Calculated properties

PBE gives ordered Hf₀.₅Zr₀.₅O₂ (space group #141) a formation energy of -3.4 eV/atom.
r2SCAN predicts that NaZnCoF₆ (space group #102) has a magnetic moment of 0.4 μB/atom.
PBE predicts that rubidium graphite (space group #191) (-2% isotropic strain within the (0001) plane) has a calculated band gap of 0.0 eV. In experiments on unstrained RbC8 (Fddd), the band gap is 0 eV (a metal, no gap).
PBE+D3(BJ) predicts that nickel(IV) oxide (space group #166) (-1.2% isotropic strain within the (0001) plane) has an electron effective mass of 1.03 m_e.
PBE gives ordered Ba₂Mg₀.₅Zn₀.₅As₂ (space group #23) (-0.75% isotropic strain within the (001) plane) an electron effective mass of 0.36 m_e.
PBEsol predicts that Nb₃Pb (space group #221) (remark: doubtful: the cell is unstable against strain in DFT) has an elastic constant C11 of 150.4 GPa, an elastic constant C12 of 175.2 GPa and an elastic constant C44 of 94.90 GPa.
r2SCAN predicts that KScZr₂O₆ (space group #38) has a calculated band gap of 3.9 eV.
SevenNet-l3i5 (machine-learned potential) predicts that HgS (space group P63mc) (+1% uniaxial strain along [11-20]) has an energy relative to the unstrained cell of 0.328 meV/atom and a uniaxial stress, positive in tension of 0.391 GPa.
r2SCAN gives Ti₂NbVN₄ (space group #47) a density of states within about 0.2 eV of the Fermi level of 0.552 states/eV per atom.
BLYP+D3 predicts that ZnSnSb2 (space group I-42d) (+0.8% uniaxial strain along [001]) has an energy relative to the unstrained cell of 0.294 meV/atom and a uniaxial stress, positive in tension of 0.359 GPa.
LDA predicts that zinc-blende Si₀.₅Ge₀.₅ (space group #216) has a volume of 21 Å³/atom.
rigid-ion Morse (force field) gives MgO (space group Fm-3m) an energy relative to the R-3m structure of -54.15 meV/atom.
GW (G0W0 from PBE) gives ordered Na₀.₅Li₀.₅NbO₃ (space group #146) (P = 8 GPa) a calculated smallest direct gap of 4.773 eV.
PBEsol predicts that Ag₆ZnSn (space group #25) has a lattice constant a of 4.674 Å, a lattice constant b of 5.827 Å, a lattice constant c of 5.012 Å, a density of 10.11 g/cm³, a mean distance to the nearest neighbour of 2.842 Å and a shortest distance from Ag to its first shell of neighbours of 2.813 Å.
PBEsol predicts that beta-antimony dioxide (space group #15) has a lowest optical phonon at the zone centre (negative if imaginary) of 82.49 cm⁻¹.
PW91 predicts that Ca₂CdSnS₄ (space group #123) has a calculated band gap of 0.0 eV.
r2SCAN predicts that an ultrathin sheet of boron nitride (uniaxial ε = +1.2% along the shortest lattice translation) has an energy relative to the unstrained cell of 3.466 meV/atom and a uniaxial stress, positive in tension of 3.393 N/m.
PBEsol predicts that ordered BaZrSe₁.₅Te₁.₅ (space group #38) has a formation energy of -1.4 eV/atom.
mBJ predicts that LuScSi₂O₇ (space group #12) (C2-ordered, unlike-pair fraction 67%) (remark: doubtful) has a hole mass (harmonic mean over directions) of 3.089 m_e.
EAM (force field) predicts that hexagonal close-packed palladium (-2% isotropic strain within the (101̄0) plane) has a lowest optical phonon at the zone centre (negative if imaginary) of 87.83 cm⁻¹.
PBE predicts that AuCuNiSn (space group #31) has a formation energy of -0.1 eV/atom.
r2SCAN gives MnCo₇O₁₂ (space group #2) a largest spin moment on one atom of 4.470 μB.
PBEsol predicts that In2O3 (space group R-3c) (on the lattice of Ti2O3) has a mean distance to the nearest neighbour of 1.969 Å and a mean distance from the In site to its 6 nearest neighbours of 2.038 Å.
SevenNet-l3i5 (machine-learned potential) gives Cr₂CoPb (space group #225) a formation energy of 0.6 eV/atom.